Relaxed structures from a DFT study of Ge on As's site at the As core of the perfect 60° dislocation in GaAs (F-43m)

They can include metastable forms and reference structures, such as a clean host or a free molecule. Learned potentials proposed many of the starting structures, and made any amorphous part.

The defect in the dipole's cell (As287Ga288Ge, charge -1), relaxed in r2SCAN:
576
Lattice="18.9511 -19.7375 -0.8986 22.6495 19.7375 0.508 0 0 16.0337" pbc="T T T"
As 24.822 -0.432 -0.228
As 23.017 -3.707 0.013
Ga 18.343 -2.883 0.005
Ga 25.32 -2.868 0.015
Ga 23.18 -6.17 0.142
As 16.113 -3.759 0.093
As 20.653 -16.863 0.211
Ga 23.035 -16.029 0.207
As 23.194 -13.559 0.237
As 25.608 -10.272 0.231
Ga 20.929 -9.453 0.223
As 20.875 -6.992 0.164
As 27.958 -6.917 0.207
Ga 16.268 -6.197 0.227
As 30.335 -3.431 0.189
Ga 16.129 -16.036 0.269
As 16.279 -13.581 0.327
Ga 25.557 -12.764 0.252
Ga 18.584 -12.742 0.267
As 18.626 -10.286 0.267
Ga 27.953 -9.437 0.271
Ga 30.298 -5.988 0.272
Ga 14.07 -9.476 0.388
As 14.011 -7.056 0.387
Ga 11.635 -3.024 0.408
As 11.131 -0.644 0.387
As 11.791 -10.298 0.518
Ga 32.874 -2.735 0.495
Ga 9.482 -6.357 0.611
As 7.166 -7.044 0.721
As 9.454 -3.975 0.742
As 40.429 -0.439 0.665
As 33.503 -0.316 0.738
Ga 35.917 0.446 0.695
As 36.465 2.867 0.839
Ga 5.163 -2.864 0.875
Ga 1.205 0.437 1.048
Ga 32.141 3.972 1.01
Ga 34.45 7.039 0.966
As 5.711 -0.445 1.078
Ga 8.14 0.34 1.073
As 8.827 2.754 1.146
As 29.904 3.111 1.145
As 32.134 6.359 1.062
As 11.316 6.005 1.249
Ga 27.564 7.08 1.241
Ga 29.819 10.289 1.162
Ga 11.357 3.45 1.262
Ga 13.65 6.924 1.325
As 13.656 9.447 1.275
As 27.525 9.498 1.258
Ga 16 10.272 1.349
Ga 25.331 13.587 1.34
Ga 25.444 3.746 1.413
As 18.403 6.151 1.407
As 25.315 6.19 1.354
Ga 20.708 6.982 1.403
As 20.667 9.443 1.377
Ga 22.972 10.281 1.352
As 23.025 12.736 1.382
As 16.061 12.761 1.355
Ga 18.422 13.557 1.398
As 25.493 16.037 1.427
As 14.443 -0.551 1.538
As 16.249 2.831 1.46
As 23.21 2.862 1.504
Ga 18.549 3.684 1.49
As 18.618 16.02 1.459
Ga 20.995 16.862 1.467
As 21.363 -0.441 1.75
Ga 16.669 0.38 1.665
Ga 23.618 0.423 1.733
As 28.274 -0.354 1.774
As 19.527 -3.718 2.03
Ga 21.799 -2.881 1.99
As 26.605 -3.653 2.064
Ga 14.931 -2.936 2.071
Ga 28.948 -2.767 2.122
Ga 30.27 0.906 2.069
Ga 19.545 -16.025 2.223
Ga 22.044 -12.735 2.242
As 22.096 -10.268 2.23
Ga 24.424 -9.45 2.225
As 17.425 -7.017 2.23
As 24.39 -6.974 2.162
Ga 19.7 -6.173 2.161
Ga 26.715 -6.133 2.187
As 17.206 -16.884 2.26
As 19.715 -13.566 2.263
Ga 15.186 -12.729 2.347
As 29.118 -10.315 2.294
Ga 17.487 -9.462 2.278
As 31.474 -6.884 2.308
As 15.203 -10.296 2.375
Ga 12.87 -6.264 2.411
As 12.746 -3.851 2.396
Ga 10.643 -9.517 2.539
Ga 33.851 -6.12 2.454
As 34.011 -3.635 2.505
As 10.613 -7.12 2.594
Ga 36.448 -2.863 2.569
Ga 6.079 -6.205 2.75
As 36.972 -0.434 2.687
Ga 39.357 0.42 2.678
Ga 8.465 -3.101 2.788
Ga 32.573 0.732 2.787
As 6.157 -3.774 2.856
Ga 35.469 3.786 2.865
As 35.546 6.206 2.947
As 2.271 -0.419 3.049
As 33.175 3.086 2.982
As 9.049 -0.728 3.098
Ga 4.654 0.433 3.077
As 5.211 2.863 3.11
Ga 7.659 3.626 3.142
Ga 31 7.121 3.089
As 30.967 9.52 3.146
Ga 28.762 3.908 3.167
As 7.761 6.118 3.165
As 28.72 6.314 3.228
Ga 10.141 6.891 3.233
As 12.666 2.702 3.305
As 24.113 9.457 3.349
Ga 12.486 10.322 3.258
Ga 26.396 10.309 3.278
As 26.427 12.743 3.328
Ga 13.142 0.226 3.421
As 26.598 2.917 3.423
Ga 14.984 3.632 3.421
As 14.876 6.121 3.353
As 21.882 6.161 3.413
Ga 17.203 6.965 3.397
Ga 24.161 7.009 3.362
As 17.177 9.444 3.362
Ga 19.506 10.263 3.381
As 19.568 12.728 3.4
Ga 21.898 13.563 3.396
Ga 24.425 16.886 3.443
As 19.764 2.857 3.52
Ga 22.037 3.704 3.492
As 22.088 16.021 3.463
As 17.898 -0.448 3.719
Ga 20.155 0.41 3.712
Ga 27.043 0.502 3.726
As 24.824 -0.431 3.781
As 23.021 -3.707 4.023
Ga 18.336 -2.883 4.008
Ga 25.323 -2.867 4.025
As 16.101 -3.757 4.094
As 20.652 -16.861 4.22
Ga 23.034 -16.026 4.218
As 23.194 -13.557 4.246
As 25.608 -10.268 4.24
Ga 20.931 -9.453 4.232
As 20.878 -6.993 4.173
As 27.958 -6.915 4.215
Ga 16.269 -6.197 4.233
Ga 23.182 -6.17 4.151
As 30.336 -3.431 4.198
Ga 16.13 -16.037 4.278
As 16.281 -13.583 4.336
Ga 25.556 -12.76 4.261
Ga 18.586 -12.743 4.276
As 18.628 -10.288 4.277
Ga 27.953 -9.435 4.279
Ga 30.299 -5.987 4.281
Ga 14.072 -9.479 4.395
As 14.013 -7.058 4.398
Ga 11.644 -3.023 4.424
As 11.138 -0.645 4.398
As 11.788 -10.289 4.52
Ga 32.875 -2.736 4.504
Ga 9.478 -6.368 4.628
As 7.162 -7.046 4.734
As 40.427 -0.439 4.674
As 33.503 -0.316 4.747
Ga 35.917 0.443 4.704
As 9.468 -3.986 4.751
As 36.467 2.864 4.848
Ga 5.169 -2.861 4.886
Ga 32.141 3.973 5.018
Ga 34.449 7.045 4.97
As 5.71 -0.442 5.084
Ga 8.14 0.326 5.082
Ga 1.202 0.44 5.059
As 8.825 2.745 5.15
As 32.134 6.361 5.07
As 29.904 3.114 5.153
Ga 29.818 10.285 5.174
Ga 11.357 3.447 5.273
As 11.315 6.003 5.258
Ga 13.649 6.923 5.334
Ga 27.564 7.079 5.25
As 13.655 9.446 5.283
As 27.524 9.498 5.267
Ga 25.333 13.588 5.35
Ga 25.445 3.746 5.421
As 18.403 6.152 5.415
As 25.315 6.19 5.362
Ga 20.709 6.982 5.412
As 20.668 9.444 5.385
Ga 15.999 10.272 5.357
Ga 22.973 10.282 5.361
As 23.026 12.738 5.39
As 16.06 12.76 5.363
Ga 18.42 13.556 5.406
As 25.498 16.039 5.43
As 16.25 2.833 5.469
As 23.21 2.862 5.512
Ga 18.551 3.685 5.499
As 18.612 16.02 5.468
Ga 20.987 16.863 5.475
As 14.444 -0.547 5.551
Ga 16.671 0.382 5.675
Ga 23.618 0.423 5.741
As 21.364 -0.44 5.758
As 28.275 -0.353 5.783
As 19.525 -3.718 6.032
Ga 21.797 -2.881 5.995
As 26.606 -3.653 6.073
Ga 14.931 -2.934 6.08
Ga 28.949 -2.766 6.131
Ga 30.27 0.908 6.077
Ga 19.545 -16.025 6.234
As 22.096 -10.268 6.239
Ga 24.425 -9.45 6.235
As 17.423 -7.015 6.237
As 24.39 -6.974 6.172
Ga 19.7 -6.172 6.169
Ga 26.716 -6.133 6.196
As 17.206 -16.884 6.27
As 19.715 -13.566 6.273
Ga 22.045 -12.735 6.252
As 29.118 -10.313 6.301
Ga 17.487 -9.461 6.285
As 31.474 -6.883 6.316
Ga 15.186 -12.729 6.355
As 15.203 -10.296 6.384
Ga 12.871 -6.266 6.421
As 12.749 -3.853 6.41
Ga 10.643 -9.518 6.548
Ga 33.851 -6.12 6.463
As 34.011 -3.635 6.515
As 10.614 -7.122 6.607
Ga 36.448 -2.863 6.58
As 36.972 -0.434 6.697
Ga 39.357 0.42 6.688
Ga 6.078 -6.206 6.768
Ga 8.462 -3.1 6.796
Ga 32.572 0.733 6.795
As 6.155 -3.775 6.866
Ga 35.468 3.787 6.871
As 33.175 3.087 6.99
As 35.545 6.208 6.951
As 9.042 -0.729 7.111
As 2.273 -0.419 7.056
Ga 4.658 0.432 7.091
As 5.213 2.864 7.117
Ga 7.661 3.626 7.148
Ga 30.999 7.121 7.098
Ga 28.762 3.909 7.175
As 7.762 6.12 7.169
As 28.72 6.315 7.237
Ga 10.14 6.895 7.24
As 30.967 9.521 7.157
As 12.666 2.703 7.315
Ga 12.486 10.323 7.266
Ga 26.396 10.309 7.289
As 26.426 12.743 7.338
Ga 13.145 0.227 7.438
As 26.598 2.917 7.432
Ga 14.984 3.634 7.43
As 14.877 6.123 7.362
As 21.882 6.161 7.421
Ga 17.203 6.966 7.406
Ga 24.161 7.01 7.371
As 17.177 9.444 7.37
As 24.113 9.458 7.357
Ga 19.506 10.263 7.389
As 19.568 12.729 7.407
Ga 21.898 13.563 7.404
Ga 24.422 16.886 7.447
As 19.765 2.859 7.528
Ga 22.037 3.705 7.501
As 22.086 16.021 7.467
As 17.9 -0.447 7.727
Ga 20.157 0.411 7.72
Ga 27.043 0.502 7.734
As 24.823 -0.43 7.789
As 23.017 -3.707 8.03
Ga 18.34 -2.881 8.013
Ga 25.321 -2.867 8.032
As 16.109 -3.756 8.098
As 20.653 -16.863 8.229
Ga 23.036 -16.029 8.227
As 25.609 -10.272 8.249
Ga 20.929 -9.453 8.241
As 20.875 -6.992 8.182
As 27.958 -6.917 8.224
Ga 16.267 -6.196 8.24
Ga 23.18 -6.17 8.16
As 30.336 -3.431 8.207
Ga 16.129 -16.035 8.287
As 16.28 -13.581 8.346
As 23.195 -13.559 8.255
Ga 25.558 -12.764 8.271
Ga 18.584 -12.741 8.285
As 18.626 -10.286 8.286
Ga 27.954 -9.437 8.288
Ga 30.299 -5.987 8.29
Ga 14.071 -9.477 8.403
As 14.012 -7.056 8.41
Ga 11.64 -3.031 8.441
As 11.136 -0.651 8.402
As 11.79 -10.295 8.525
Ga 32.875 -2.735 8.513
Ga 9.482 -6.363 8.645
As 7.164 -7.043 8.749
As 40.43 -0.439 8.683
Ga 35.917 0.446 8.712
As 9.459 -3.983 8.756
As 33.503 -0.315 8.756
Ga 5.156 -2.861 8.896
As 36.465 2.868 8.856
Ga 32.14 3.972 9.026
Ga 34.45 7.041 8.976
As 5.718 -0.445 9.092
Ga 8.149 0.335 9.102
Ga 1.206 0.437 9.068
As 32.134 6.36 9.078
As 8.833 2.755 9.152
As 29.904 3.111 9.161
Ga 29.818 10.289 9.186
Ga 11.358 3.46 9.279
As 11.317 6.011 9.264
Ga 13.651 6.927 9.342
Ga 27.564 7.08 9.26
As 13.657 9.45 9.291
As 27.525 9.498 9.277
Ga 25.444 3.746 9.43
As 18.404 6.153 9.424
As 25.314 6.19 9.371
Ga 20.709 6.983 9.42
As 20.667 9.444 9.393
Ga 16.001 10.274 9.365
Ga 22.972 10.281 9.369
As 23.024 12.736 9.398
As 16.061 12.762 9.371
Ga 18.422 13.557 9.415
Ga 25.329 13.586 9.36
As 25.487 16.036 9.431
As 16.251 2.836 9.477
As 23.21 2.862 9.521
Ga 18.551 3.687 9.507
As 18.618 16.021 9.477
Ga 20.994 16.862 9.485
As 14.447 -0.545 9.56
Ga 16.672 0.385 9.683
Ga 23.617 0.423 9.75
As 21.363 -0.44 9.767
As 28.274 -0.355 9.791
As 19.521 -3.717 10.043
Ga 21.794 -2.881 10.004
As 26.604 -3.654 10.081
Ga 14.935 -2.935 10.08
Ga 28.948 -2.767 10.139
Ga 30.27 0.906 10.086
Ga 19.545 -16.025 10.241
As 22.095 -10.269 10.247
Ga 24.425 -9.452 10.243
As 17.42 -7.013 10.247
As 24.389 -6.975 10.18
Ga 19.697 -6.171 10.177
Ga 26.715 -6.134 10.204
As 17.206 -16.884 10.278
As 19.715 -13.566 10.281
Ga 22.045 -12.735 10.26
As 29.119 -10.314 10.311
Ga 17.484 -9.458 10.294
As 31.475 -6.883 10.325
Ga 15.184 -12.726 10.364
As 15.2 -10.293 10.394
Ga 12.857 -6.256 10.429
As 12.76 -3.842 10.422
Ga 10.645 -9.52 10.55
Ga 33.852 -6.119 10.471
As 34.013 -3.634 10.523
As 10.611 -7.133 10.619
Ga 36.45 -2.862 10.588
As 36.972 -0.432 10.705
Ga 39.358 0.42 10.696
Ga 6.079 -6.195 10.784
Ga 8.48 -3.13 10.838
Ga 32.573 0.734 10.803
As 6.155 -3.765 10.861
Ga 35.467 3.791 10.88
As 33.174 3.088 10.999
As 35.543 6.211 10.961
As 9.05 -0.735 11.111
As 2.279 -0.421 11.065
Ga 4.664 0.427 11.098
As 5.216 2.86 11.126
Ga 30.998 7.121 11.106
Ga 7.666 3.62 11.156
Ga 28.761 3.906 11.183
As 7.764 6.115 11.18
As 28.719 6.312 11.245
As 30.967 9.519 11.166
As 12.669 2.716 11.316
Ga 10.141 6.893 11.251
Ga 12.487 10.323 11.275
Ga 26.394 10.309 11.298
As 26.428 12.742 11.346
Ga 13.139 0.237 11.437
As 26.597 2.915 11.44
Ga 14.984 3.642 11.437
As 14.88 6.129 11.37
As 21.881 6.16 11.429
Ga 17.205 6.97 11.414
Ga 24.16 7.008 11.379
As 17.179 9.447 11.379
As 24.112 9.456 11.365
Ga 19.508 10.265 11.398
As 19.57 12.73 11.416
Ga 21.9 13.563 11.413
As 19.763 2.858 11.537
Ga 22.036 3.704 11.509
As 22.094 16.021 11.479
Ga 24.434 16.883 11.459
As 17.897 -0.446 11.737
Ga 20.154 0.41 11.73
Ga 27.042 0.5 11.743
As 24.822 -0.432 11.798
As 23.016 -3.707 12.038
Ga 18.333 -2.882 12.025
Ga 25.32 -2.868 12.041
As 16.1 -3.752 12.112
As 20.654 -16.864 12.237
Ga 23.037 -16.029 12.233
Ga 20.929 -9.453 12.249
As 20.875 -6.992 12.19
As 27.958 -6.916 12.232
Ga 23.18 -6.171 12.168
As 30.336 -3.431 12.215
Ga 16.129 -16.035 12.295
As 23.195 -13.56 12.263
Ga 25.558 -12.765 12.278
Ga 18.584 -12.741 12.292
As 18.625 -10.286 12.293
As 25.609 -10.272 12.257
Ga 27.954 -9.437 12.296
Ga 16.261 -6.192 12.25
Ga 30.299 -5.987 12.298
As 16.279 -13.581 12.353
Ga 14.066 -9.471 12.413
As 14.005 -7.051 12.418
Ga 11.609 -3.028 12.436
As 11.145 -0.634 12.41
As 11.785 -10.287 12.538
Ga 32.875 -2.735 12.521
Ga 9.478 -6.328 12.647
As 40.431 -0.439 12.691
Ga 35.917 0.446 12.72
As 7.169 -7.06 12.752
Ge 9.482 -3.991 12.773
As 33.503 -0.315 12.764
Ga 5.184 -2.869 12.906
As 36.465 2.868 12.864
Ga 32.14 3.974 13.035
Ga 34.448 7.048 12.988
As 5.723 -0.449 13.102
Ga 8.161 0.319 13.099
Ga 1.207 0.436 13.074
As 32.134 6.361 13.087
As 8.832 2.743 13.166
As 29.904 3.112 13.17
Ga 29.806 10.283 13.192
Ga 11.356 3.45 13.284
As 11.317 6.005 13.274
Ga 27.558 7.072 13.267
As 13.656 9.449 13.3
As 27.517 9.487 13.285
Ga 25.442 3.742 13.438
As 18.403 6.153 13.432
As 25.31 6.185 13.379
Ga 13.65 6.926 13.351
Ga 20.709 6.983 13.429
As 20.668 9.444 13.402
Ga 16 10.273 13.374
Ga 22.973 10.282 13.378
As 23.027 12.737 13.407
As 16.062 12.762 13.38
Ga 18.423 13.557 13.423
Ga 25.333 13.587 13.367
As 25.506 16.037 13.447
As 16.249 2.835 13.484
As 23.208 2.859 13.529
Ga 18.549 3.686 13.515
As 18.619 16.021 13.485
Ga 20.995 16.862 13.493
As 14.442 -0.548 13.563
Ga 16.666 0.383 13.692
As 21.362 -0.442 13.775
As 28.274 -0.354 13.8
Ga 23.616 0.421 13.758
Ga 21.794 -2.882 14.012
As 19.521 -3.718 14.052
As 26.604 -3.654 14.089
Ga 14.936 -2.932 14.107
Ga 28.948 -2.767 14.147
Ga 30.269 0.907 14.093
Ga 19.545 -16.025 14.248
As 24.389 -6.975 14.188
Ga 19.697 -6.172 14.186
Ga 26.715 -6.134 14.212
As 17.206 -16.884 14.285
As 19.714 -13.566 14.289
Ga 22.045 -12.735 14.267
As 22.095 -10.269 14.255
As 29.118 -10.314 14.319
Ga 17.484 -9.459 14.302
Ga 24.424 -9.452 14.251
As 17.42 -7.014 14.253
As 31.474 -6.883 14.333
Ga 15.184 -12.726 14.372
As 15.199 -10.293 14.4
Ga 12.855 -6.25 14.44
As 12.756 -3.836 14.42
Ga 33.852 -6.12 14.48
As 34.012 -3.635 14.531
Ga 10.646 -9.522 14.575
As 10.609 -7.136 14.619
Ga 36.45 -2.862 14.595
As 36.972 -0.432 14.713
Ga 39.358 0.42 14.703
Ga 6.079 -6.2 14.77
Ga 8.485 -3.119 14.766
Ga 32.572 0.733 14.812
As 6.164 -3.771 14.895
Ga 35.467 3.79 14.889
As 33.174 3.087 15.007
As 35.543 6.211 14.97
As 9.031 -0.737 15.141
As 2.277 -0.42 15.073
Ga 4.662 0.428 15.1
As 5.214 2.86 15.134
Ga 30.998 7.12 15.116
Ga 7.663 3.62 15.163
Ga 28.761 3.906 15.193
As 7.763 6.115 15.188
As 30.967 9.518 15.171
As 12.664 2.704 15.328
As 28.719 6.312 15.253
Ga 10.141 6.892 15.257
Ga 12.486 10.322 15.283
Ga 26.394 10.308 15.304
Ga 13.133 0.226 15.441
As 26.597 2.915 15.449
Ga 14.982 3.633 15.445
As 14.877 6.123 15.378
As 21.881 6.16 15.438
Ga 17.203 6.966 15.422
Ga 24.159 7.008 15.387
As 17.177 9.444 15.387
As 24.112 9.456 15.375
Ga 19.507 10.263 15.406
As 19.569 12.729 15.424
As 26.427 12.742 15.355
Ga 21.9 13.563 15.421
As 19.763 2.857 15.545
Ga 22.036 3.704 15.518
As 22.095 16.02 15.486
Ga 24.435 16.883 15.465
As 17.898 -0.449 15.744
Ga 20.154 0.41 15.738
Ga 27.042 0.5 15.751
